Computed values

gas-phase reaction SiI3OCH3 → SiIOCH3 + I2 by rev-vdW-DF2//PBE0-D3(BJ) (remark: the same calculation in ωB97M-V missed its lab check on main-group barriers) → activation enthalpy of an individual reaction step at 298 K 244.4 kJ mol⁻¹